Relaxed structures from a DFT study of Cl on O's site in amorphous Ga-Zn oxide (Ga:Zn = 1:1)

They can include metastable forms and reference structures, such as a clean host or a free molecule. Learned potentials proposed many of the starting structures, and made any amorphous part.

A periodic cell (ClGa36O89Zn36, charge +1), relaxed in r2SCAN:
162
Lattice="12.5286 0 0 0 12.5286 0 0 0 12.5286" pbc="T T T"
Ga 12.293 6.561 0.103
O 8.845 9.956 0.064
O 1.183 7.856 0.231
O 2.331 2.561 0.278
Zn 8.929 4.352 0.273
O 4.306 0.475 0.505
O 7.39 1.011 0.495
Ga 2.935 7.159 0.512
Ga 11.872 3.172 0.592
O 3.375 5.314 0.61
O 10.043 2.936 0.798
O 4.177 8.522 0.785
O 12.292 10.473 0.897
O 5.598 3.779 1.1
O 0.068 4.961 1.061
O 11.287 7.828 1.066
Ga 6.863 6.43 1.508
Zn 9.123 1.417 1.644
Ga 0.298 8.844 1.611
Ga 7.866 9.733 1.609
Zn 6.31 2.195 1.791
O 7.883 7.895 1.802
Zn 12.064 12.321 1.798
O 12.415 1.997 1.889
O 8.311 5.298 1.894
Zn 9.682 7.12 1.981
O 10.108 12.382 2.02
O 6.12 10.273 2.106
Ga 4.309 4.639 2.186
Ga 4.377 9.644 2.21
Zn 1.768 2.237 2.357
O 2.236 6.867 2.383
O 3.208 10.997 2.42
Zn 4.157 0.138 2.487
Ga 1.305 5.297 2.507
O 5.394 6.255 2.595
O 2.589 4.022 2.788
O 5.981 0.672 2.966
O 7.968 2.499 3.007
O 8.626 10.194 3.213
O 3.082 1.381 3.445
Ga 8.536 4.234 3.446
O 0.75 9.073 3.365
O 0.526 12.209 3.446
Zn 11.258 2.642 3.471
O 5.15 3.739 3.7
O 10.324 4.254 3.662
Zn 6.579 11.233 3.723
Ga 9.669 11.759 3.733
O 10.338 7.482 3.766
O 4.065 8.725 3.836
Zn 1.826 10.879 3.775
Ga 5.412 7.469 3.985
Zn 2.184 7.829 4.045
O 0.469 5.326 4.154
Ga 7.027 1.455 4.371
Zn 8.746 8.535 4.363
Zn 11.592 8.944 4.408
O 10.59 0.952 4.481
O 0.404 2.436 4.548
Ga 3.946 2.54 4.531
Zn 11.123 5.848 4.59
O 6.826 8.343 4.636
O 8.008 12.357 4.603
O 7.636 5.189 4.748
Ga 12.436 0.672 4.828
O 10.717 10.618 4.779
Ga 5.862 4.801 5.031
Ga 1.19 3.959 5.197
O 4.764 6.285 5.246
O 5.569 11.208 5.415
O 5.34 1.665 5.454
O 2.954 3.648 5.573
Zn 4.231 9.832 5.588
O 2.426 10.519 5.583
O 7.813 2.37 5.859
O 2.262 7.522 5.945
Zn 9.543 1.566 6.088
O 11.988 7.984 6.083
Zn 4.572 0.055 6.321
O 8.963 7.886 6.312
O 10.497 5.428 6.402
Zn 8.607 5.833 6.423
Zn 7.414 11.7 6.453
O 0 12.43 6.519
Zn 6.901 8.184 6.566
Zn 10.768 11.275 6.55
O 5.582 4.047 6.651
Ga 3.833 6.968 6.7
O 2.806 0.467 6.855
Ga 6.36 2.365 7.035
O 0.839 4.316 6.975
O 4.762 8.531 7.028
Ga 1.621 11.447 6.981
O 10.928 2.467 7.06
Ga 1 8.255 7.092
O 9.254 12.388 7.129
Ga 10.538 8.074 7.207
Ga 11.522 4.179 7.252
Zn 2.88 4.029 7.458
O 6.96 6.376 7.457
O 7.144 9.964 7.479
O 6.3 0.527 7.626
O 0.604 9.982 7.631
O 10.335 9.899 7.923
Zn 11.979 1.198 7.965
O 3.848 5.706 8.067
Ga 5.756 5.08 8.2
O 3.753 2.58 8.419
Ga 2.474 1.225 8.556
Zn 5.463 9.363 8.615
Ga 8.615 9.923 8.585
O 1.429 7.539 8.728
O 6.422 3.212 8.812
O 10.997 7.414 8.82
O 1.787 11.923 8.89
Zn 9.46 0.31 9.014
O 4.839 11.166 9.029
O 0.872 2.028 9.076
O 11.592 4.372 9.095
O 9.018 5.32 9.079
Zn 11.979 10.626 9.078
Zn 7.795 6.815 9.3
Ga 6.391 12.18 9.258
O 11.39 12.471 9.421
Zn 8.323 3.627 9.525
Zn 2.489 6.261 9.616
O 8.054 11.42 9.647
Ga 10.678 5.858 9.71
Ga 4.961 2.326 9.808
O 8.329 8.578 9.782
O 9.07 1.914 9.881
O 6.111 5.751 9.903
Ga 3.254 11.503 9.893
Ga 0.449 3.633 9.997
Zn 0.019 8.014 9.955
O 3.425 0.868 10.342
O 1.98 4.524 10.414
O 5.644 8.686 10.417
O 6.11 0.977 10.562
Zn 12.465 0.877 10.746
O 12.049 9.7 10.817
O 12.147 6.271 10.882
Ga 5.229 6.995 10.931
O 4.592 3.607 11.073
O 3.428 7.004 11.141
Zn 7.548 9.77 11.132
O 2.854 10.424 11.265
Zn 8.041 1.705 11.387
O 12.206 2.731 11.399
O 7.649 3.679 11.521
Cl 9.382 6.399 11.85
Zn 4.543 9.678 11.767
Zn 1.015 10.621 11.833
O 6.086 10.881 11.813
Ga 2.958 4.018 11.904
Ga 6.031 4.403 11.911
O 1.097 0.063 12.054
Ga 2.742 0.916 12.124
Ga 5.932 0.063 12.308
Zn 10.712 9.729 12.334
O 6.141 6.215 12.377

A periodic cell (ClGa36O89Zn36, charge +1), relaxed in HSE06:
162
Lattice="12.5286 0 0 0 12.5286 0 0 0 12.5286" pbc="T T T"
Ga 12.291 6.564 0.11
O 8.849 9.956 0.08
O 1.186 7.846 0.241
O 2.344 2.56 0.257
Zn 8.925 4.35 0.277
O 4.302 0.467 0.493
O 7.376 1.005 0.49
Ga 2.937 7.157 0.512
Ga 11.862 3.174 0.593
O 3.374 5.316 0.607
O 10.039 2.928 0.789
O 4.165 8.527 0.786
O 12.305 10.473 0.898
O 5.575 3.762 1.101
O 0.06 4.966 1.064
O 11.299 7.841 1.067
Ga 6.864 6.428 1.504
Zn 9.113 1.409 1.632
Ga 0.308 8.846 1.608
Ga 7.865 9.727 1.618
Zn 6.312 2.188 1.795
O 7.883 7.891 1.798
Zn 12.05 12.304 1.825
O 12.419 2.017 1.893
O 8.285 5.281 1.896
Zn 9.686 7.133 1.972
O 10.101 12.383 2.037
O 6.121 10.26 2.109
Ga 4.308 4.645 2.183
Ga 4.381 9.637 2.213
Zn 1.786 2.254 2.314
O 2.232 6.862 2.383
O 3.222 10.988 2.436
Zn 4.15 0.139 2.475
Ga 1.302 5.298 2.506
O 5.396 6.257 2.588
O 2.59 4.032 2.772
O 5.974 0.668 2.975
O 7.96 2.49 3.01
O 8.615 10.195 3.218
O 3.083 1.394 3.422
Ga 8.524 4.225 3.441
O 0.751 9.071 3.359
Zn 11.267 2.642 3.484
O 0.521 12.203 3.46
O 5.145 3.749 3.699
O 10.308 4.244 3.651
Zn 6.573 11.239 3.721
Ga 9.659 11.755 3.742
O 10.339 7.478 3.761
O 4.076 8.716 3.835
Zn 1.831 10.881 3.779
Ga 5.415 7.458 3.985
Zn 2.19 7.832 4.041
O 0.465 5.305 4.145
Ga 7.025 1.45 4.373
Zn 8.75 8.536 4.365
Zn 11.597 8.938 4.41
O 10.588 0.946 4.49
Ga 3.946 2.542 4.512
O 0.389 2.427 4.574
Zn 11.116 5.83 4.579
O 6.834 8.312 4.636
O 8.004 12.357 4.604
O 7.629 5.168 4.748
Ga 12.429 0.667 4.834
O 10.703 10.608 4.779
Ga 5.857 4.795 5.034
Ga 1.188 3.948 5.193
O 4.769 6.282 5.248
O 5.337 1.675 5.447
O 5.564 11.21 5.417
O 2.951 3.641 5.553
Zn 4.234 9.827 5.588
O 2.434 10.534 5.59
O 7.806 2.358 5.861
O 2.268 7.536 5.949
Zn 9.544 1.564 6.099
O 11.993 8.001 6.096
Zn 4.572 0.067 6.316
O 8.975 7.887 6.315
O 10.501 5.41 6.396
Zn 8.614 5.84 6.399
Zn 10.756 11.276 6.546
Zn 7.406 11.704 6.457
O 12.527 12.424 6.52
Zn 6.907 8.179 6.564
O 5.581 4.049 6.655
Ga 3.836 6.973 6.694
O 2.806 0.468 6.866
Ga 6.358 2.368 7.03
O 0.842 4.303 6.965
O 4.769 8.525 7.028
Ga 1.622 11.451 6.985
O 10.92 2.469 7.082
Ga 1.005 8.261 7.099
O 9.247 12.386 7.134
Ga 10.543 8.088 7.211
Ga 11.531 4.174 7.251
Zn 2.903 4.026 7.433
O 6.979 6.37 7.461
O 7.147 9.958 7.479
O 6.288 0.536 7.627
O 0.617 9.985 7.642
O 10.329 9.904 7.928
Zn 11.992 1.198 7.961
O 3.853 5.71 8.054
Ga 5.763 5.091 8.196
O 3.749 2.583 8.425
Ga 2.477 1.225 8.559
Zn 5.465 9.365 8.617
Ga 8.61 9.925 8.586
O 1.431 7.541 8.729
O 6.422 3.217 8.805
O 10.998 7.418 8.816
O 1.795 11.927 8.887
Zn 9.461 0.307 9.022
O 4.841 11.165 9.032
O 0.878 2.03 9.081
O 11.619 4.39 9.088
O 9.032 5.322 9.132
Zn 11.977 10.634 9.079
Zn 7.803 6.812 9.311
Ga 6.384 12.185 9.253
O 11.39 12.479 9.419
Zn 8.319 3.628 9.536
Zn 2.501 6.266 9.613
O 8.043 11.422 9.639
Ga 10.695 5.863 9.705
Ga 4.966 2.34 9.8
O 8.322 8.587 9.782
O 9.054 1.909 9.881
O 6.108 5.761 9.893
Ga 3.256 11.505 9.886
Ga 0.455 3.633 9.999
Zn 0.019 8.014 9.955
O 3.43 0.865 10.332
O 1.975 4.532 10.421
O 5.639 8.677 10.416
O 6.099 0.979 10.556
Zn 12.466 0.891 10.742
O 12.055 9.706 10.815
O 12.13 6.286 10.894
Ga 5.233 6.991 10.933
O 4.594 3.612 11.068
O 3.436 6.998 11.145
Zn 7.561 9.786 11.139
O 2.861 10.432 11.256
Zn 8.014 1.713 11.38
O 12.207 2.744 11.401
O 7.636 3.68 11.531
Zn 4.542 9.671 11.759
Zn 1.02 10.632 11.826
O 6.085 10.883 11.812
Ga 2.962 4.025 11.898
Ga 6.021 4.394 11.928
Cl 9.392 6.403 11.892
O 1.109 0.069 12.031
Ga 2.748 0.916 12.106
Ga 5.923 0.06 12.298
Zn 10.722 9.726 12.34
O 6.141 6.204 12.376

A periodic cell (ClGa36O89Zn36, charge -1), relaxed in r2SCAN:
162
Lattice="12.5286 0 0 0 12.5286 0 0 0 12.5286" pbc="T T T"
O 1.404 8.423 0.063
O 8.848 10.03 0.105
Zn 9.271 4.631 0.237
Ga 11.355 5.886 0.188
O 2.384 2.528 0.276
Ga 2.847 7.281 0.377
O 4.388 0.46 0.47
O 7.429 1.08 0.494
O 9.908 2.672 0.636
Ga 11.768 3.005 0.55
O 3.256 5.387 0.657
O 4.258 8.477 0.776
O 0.13 4.683 1.01
O 12.216 10.354 1.021
O 5.522 3.742 1.086
O 11.364 7.583 1.098
Ga 6.854 6.48 1.475
Ga 0.364 8.598 1.592
Ga 7.842 9.751 1.619
Zn 9.07 1.333 1.798
Zn 6.298 2.187 1.769
O 12.37 1.892 1.884
O 8.254 5.301 1.854
O 7.86 7.921 1.94
Zn 12.04 12.164 1.859
Zn 9.674 7.12 1.998
O 6.082 10.264 2.1
O 10.081 12.311 2.09
Ga 4.302 4.677 2.169
O 1.865 7.027 2.208
Ga 4.341 9.614 2.201
Zn 1.749 2.277 2.27
Zn 4.165 0.125 2.441
Ga 1.253 5.296 2.367
O 3.201 10.989 2.426
O 5.396 6.261 2.606
O 2.58 4.092 2.816
O 5.981 0.677 2.97
O 7.943 2.516 3.03
O 3.093 1.425 3.348
O 8.535 10.219 3.265
Zn 11.26 2.627 3.447
Ga 8.514 4.267 3.4
O 0.703 9.073 3.394
O 0.53 12.191 3.495
O 10.313 4.245 3.582
O 5.16 3.768 3.688
Zn 6.566 11.25 3.704
O 10.293 7.484 3.802
O 3.989 8.673 3.821
Zn 1.795 10.814 3.765
Ga 9.646 11.73 3.793
Ga 5.388 7.473 3.99
O 0.475 5.375 4.082
Zn 2.074 7.791 4.05
Ga 7.002 1.493 4.381
Zn 8.69 8.525 4.365
Zn 11.572 8.931 4.419
O 10.6 0.96 4.508
O 0.405 2.473 4.524
Ga 3.946 2.556 4.469
Zn 11.118 5.833 4.558
O 7.997 12.406 4.617
O 7.64 5.201 4.74
O 6.772 8.355 4.682
Ga 12.459 0.706 4.837
O 10.665 10.585 4.831
Ga 5.864 4.819 5.03
Ga 1.226 4.013 5.109
O 4.739 6.288 5.254
O 5.503 11.237 5.347
O 5.329 1.702 5.434
O 2.965 3.64 5.54
Zn 4.234 9.815 5.59
O 2.441 10.526 5.584
O 7.809 2.396 5.876
O 2.234 7.518 5.983
Zn 9.545 1.599 6.101
O 11.971 7.977 6.114
Zn 4.545 0.077 6.266
O 8.958 7.888 6.324
O 10.499 5.371 6.365
Zn 8.623 5.838 6.428
Zn 7.394 11.785 6.416
O 0.022 12.437 6.52
Zn 6.916 8.19 6.609
Zn 10.81 11.327 6.566
O 5.575 4.075 6.654
Ga 3.83 6.99 6.714
O 2.793 0.499 6.814
O 0.872 4.365 6.895
Ga 6.348 2.402 7.044
Ga 1.637 11.436 6.982
O 10.965 2.462 7.059
O 4.769 8.543 7.064
Ga 11.578 4.17 7.227
Ga 10.52 8.112 7.237
Ga 0.958 8.216 7.17
O 9.279 12.428 7.157
O 7.137 10.066 7.34
Zn 2.888 4.027 7.419
O 6.99 6.369 7.463
O 6.296 0.572 7.592
O 0.622 9.976 7.648
O 10.352 9.938 7.904
Zn 11.988 1.184 7.985
O 3.84 5.708 8.066
Ga 5.773 5.108 8.213
O 3.781 2.597 8.397
Ga 8.604 10.081 8.449
Ga 2.506 1.229 8.531
Zn 5.565 9.375 8.65
O 6.428 3.258 8.822
O 1.325 7.502 8.82
O 10.99 7.451 8.844
O 1.859 11.917 8.866
O 0.904 2.02 9.024
O 4.899 11.187 8.993
Zn 9.479 0.381 9.057
O 11.688 4.391 9.064
O 9.052 5.308 9.128
Zn 11.985 10.568 9.109
Ga 6.416 12.25 9.241
Zn 7.845 6.824 9.385
O 11.416 12.445 9.414
O 8.104 8.72 9.518
Zn 8.279 3.639 9.605
Zn 2.443 6.202 9.594
O 8.082 11.5 9.597
Ga 10.717 5.852 9.665
Ga 4.95 2.365 9.829
O 9.114 1.966 9.947
O 6.127 5.781 9.908
Ga 3.325 11.522 9.883
Ga 0.446 3.546 10.031
Zn 12.525 7.965 10.208
O 3.423 0.904 10.328
O 1.955 4.48 10.444
O 6.092 1.024 10.517
O 5.611 8.687 10.454
Zn 0.019 0.7 10.772
Ga 5.209 6.994 10.94
O 12.025 9.735 10.854
O 11.942 6.267 11.019
O 4.613 3.67 11.082
O 3.403 6.952 11.086
Zn 7.636 9.757 11.103
O 2.996 10.503 11.294
O 12.208 2.557 11.37
O 7.8 3.859 11.624
Zn 8.576 1.97 11.726
Cl 8.806 7.088 11.7
Zn 4.654 9.744 11.827
O 6.204 10.929 11.789
Ga 2.961 4.047 11.944
Ga 6.098 4.392 11.948
Zn 1.143 10.39 11.988
Ga 2.786 0.859 12.132
O 1.178 12.463 12.089
Ga 6.038 0.138 12.223
O 5.989 6.19 12.434
Zn 10.729 9.756 12.402

A periodic cell (ClGa36O89Zn36, charge -1), relaxed in HSE06:
162
Lattice="12.5286 0 0 0 12.5286 0 0 0 12.5286" pbc="T T T"
O 1.423 8.434 0.089
O 8.852 10.023 0.12
Zn 9.262 4.629 0.25
Ga 11.365 5.895 0.189
O 2.394 2.53 0.252
Ga 2.857 7.285 0.384
O 4.384 0.459 0.457
O 7.416 1.08 0.485
O 9.907 2.662 0.636
Ga 11.762 3.022 0.554
O 3.267 5.392 0.647
O 4.261 8.485 0.776
O 0.135 4.694 1.013
O 12.215 10.354 1.017
O 5.512 3.734 1.086
O 11.373 7.596 1.093
Ga 6.86 6.479 1.473
Ga 0.367 8.61 1.591
Ga 7.849 9.743 1.631
Zn 9.054 1.324 1.787
Zn 6.303 2.186 1.773
O 12.372 1.922 1.889
O 8.236 5.289 1.861
O 7.866 7.916 1.94
Zn 12.019 12.141 1.883
Zn 9.682 7.119 1.993
O 6.092 10.257 2.103
O 10.07 12.312 2.11
Zn 1.761 2.293 2.237
Ga 4.304 4.684 2.16
O 1.877 7.017 2.216
Ga 4.354 9.613 2.201
Zn 4.161 0.133 2.428
Ga 1.254 5.296 2.374
O 3.221 10.985 2.441
O 5.399 6.265 2.598
O 2.588 4.098 2.795
O 5.977 0.676 2.975
O 7.935 2.509 3.036
O 3.094 1.437 3.33
O 8.531 10.216 3.274
Ga 8.504 4.258 3.4
O 0.706 9.073 3.388
Zn 11.271 2.63 3.46
O 0.523 12.188 3.502
O 10.298 4.236 3.58
O 5.156 3.779 3.684
Zn 6.561 11.254 3.706
O 10.299 7.479 3.798
O 4.005 8.67 3.817
Zn 1.802 10.821 3.765
Ga 9.635 11.728 3.806
Ga 5.391 7.463 3.988
Zn 2.088 7.801 4.043
O 0.471 5.347 4.08
Ga 6.999 1.487 4.384
Zn 8.694 8.516 4.364
Zn 11.577 8.929 4.422
O 10.595 0.956 4.517
Ga 3.945 2.562 4.45
O 0.392 2.459 4.554
Zn 11.113 5.816 4.551
O 7.991 12.403 4.622
O 7.634 5.18 4.745
O 6.78 8.328 4.679
Ga 12.446 0.696 4.84
O 10.663 10.585 4.83
Ga 5.859 4.814 5.031
Ga 1.216 3.997 5.117
O 4.742 6.286 5.252
O 5.324 1.712 5.426
O 5.503 11.239 5.355
O 2.959 3.637 5.522
Zn 4.233 9.816 5.587
O 2.446 10.542 5.588
O 7.801 2.383 5.879
O 2.239 7.531 5.982
Zn 9.545 1.593 6.113
O 11.975 7.993 6.125
Zn 4.547 0.092 6.266
O 8.968 7.885 6.327
O 10.504 5.356 6.362
Zn 8.628 5.839 6.419
Zn 7.386 11.782 6.426
O 0.018 12.432 6.521
Zn 6.922 8.185 6.604
Zn 10.797 11.323 6.566
O 5.572 4.077 6.655
Ga 3.831 6.994 6.705
O 2.793 0.5 6.827
O 0.871 4.344 6.896
Ga 6.344 2.405 7.038
Ga 1.636 11.442 6.983
O 10.954 2.462 7.084
O 4.769 8.539 7.058
Ga 11.579 4.164 7.232
Ga 10.524 8.12 7.239
Ga 0.964 8.225 7.169
O 9.271 12.422 7.162
Zn 2.911 4.026 7.398
O 7.139 10.054 7.351
O 6.997 6.367 7.465
O 6.283 0.579 7.592
O 0.632 9.979 7.654
O 10.344 9.937 7.91
Zn 12.001 1.183 7.984
O 3.843 5.714 8.052
Ga 5.776 5.118 8.207
O 3.773 2.6 8.406
Ga 2.505 1.23 8.538
Ga 8.599 10.073 8.459
Zn 5.546 9.38 8.646
O 6.422 3.263 8.812
O 10.989 7.44 8.834
O 1.33 7.502 8.812
O 1.859 11.919 8.862
O 0.906 2.018 9.041
O 4.894 11.191 8.994
Zn 9.478 0.371 9.067
O 11.698 4.399 9.064
O 9.054 5.307 9.149
Zn 11.987 10.579 9.112
Ga 6.406 12.253 9.237
Zn 7.846 6.823 9.398
O 11.414 12.451 9.416
O 8.127 8.72 9.541
Zn 8.27 3.638 9.61
Zn 2.455 6.212 9.595
O 8.068 11.5 9.589
Ga 10.717 5.849 9.665
Ga 4.955 2.377 9.821
O 9.089 1.958 9.945
O 6.119 5.789 9.899
Ga 3.319 11.525 9.877
Ga 0.448 3.553 10.035
Zn 12.514 7.957 10.183
O 3.423 0.899 10.318
O 1.953 4.489 10.446
O 5.61 8.678 10.444
O 6.076 1.025 10.507
Zn 0.022 0.724 10.769
O 12.032 9.725 10.847
Ga 5.213 6.992 10.942
O 11.931 6.271 11.018
O 4.618 3.671 11.081
O 3.41 6.957 11.092
Zn 7.644 9.774 11.112
O 2.998 10.501 11.278
O 12.205 2.577 11.376
O 7.791 3.861 11.626
Zn 8.579 1.984 11.73
Cl 8.807 7.084 11.72
Zn 4.653 9.74 11.811
O 6.199 10.936 11.782
Ga 2.966 4.056 11.936
Ga 6.094 4.388 11.96
Zn 1.147 10.389 11.981
Ga 2.79 0.862 12.114
O 1.19 12.467 12.066
Ga 6.03 0.142 12.21
O 5.998 6.186 12.43
Zn 10.737 9.73 12.397
